Computed values

| Compound | Space group | System | Theory | Remark | Result |
|---|---|---|---|---|---|
| tetragonal W2Mo | I4/mmm, no. 139 | - | DFT-PBEsol | - | density of states within about 0.2 eV of the Fermi level 0.513 states/eV per atom |
| orthorhombic TiMoP2 | Imm2, no. 44 | (010) surface plane, d_slab = 6.6 Å | DFT-r2SCAN | doubtful: the average over energy may be far from the value at the Fermi level itself, and can even change the other way | density of states within about 0.2 eV of the Fermi level 0.725 states/eV per atom |
| RuO2 | P42/mnm | (100) surface, 4.5 Å film | DFT-PBEsol | - | density of states within about 0.2 eV of the Fermi level 0.898 states/eV per atom |
| YPtCd | - | thin film exposing the (110) face, ~8 Å thick, outermost Cd replaced by Hg | DFT (LDA) | - | density of states within about 0.2 eV of the Fermi level 0.638 states/eV per atom |
| rhombohedral PTaC2 | R3m, no. 160 | (11-20) surface plane, d_slab = 15.2 Å | DFT-PBE | doubtful: the cells may differ in a second way, such as a distortion that only some of them made, so their differences needn't come from the stated change | density of states within about 0.2 eV of the Fermi level 0.481 states/eV per atom |
| tetragonal HfZrN2 | P4/mmm, no. 123 | (110) surface plane, d_slab = 9.0 Å | DFT-PBEsol | - | density of states within about 0.2 eV of the Fermi level 0.407 states/eV per atom |
| fcc platinum | - | (110) surface plane, d_slab = 9.8 Å | DFT-PBE | - | density of states within about 0.2 eV of the Fermi level 1.900 states/eV per atom |
| titanium monosulfide (TiS) | - | thin film exposing the (10-10) face, ~8 Å thick, outermost S replaced by Te | DFT-PBE | - | density of states within about 0.2 eV of the Fermi level 0.993 states/eV per atom; spin polarisation near the Fermi level 18.44 %; largest spin moment on one atom 0.508 μB |
| rhombohedral antimony arsenide (SbAs) | R3m, no. 160 | (11-20) surface plane, d_slab = 18.3 Å | DFT-PBEsol | - | density of states within about 0.2 eV of the Fermi level 0.121 states/eV per atom |
| orthorhombic RuNi2Si6 | Immm, no. 71 | (001) surface plane, d_slab = 17.4 Å | DFT-r2SCAN | - | density of states within about 0.2 eV of the Fermi level 0.291 states/eV per atom |
| cattierite (cobalt disulfide) | - | (001) surface plane, d_slab = 10.8 Å | DFT-PBEsol | - | density of states within about 0.2 eV of the Fermi level 0.501 states/eV per atom; largest spin moment on one atom 0.261 μB |
| CuBiOTe | P4/nmm | (100) surface, 6.0 Å film | PBE+D3 | doubtful | density of states within about 0.2 eV of the Fermi level 0.165 states/eV per atom |